Crystal, Space group, System, Method, Volume per atom [Å³/atom]
CaIn3Al, I4mm, at 2 GPa, r2SCAN+D3(BJ)+SOC, 24.7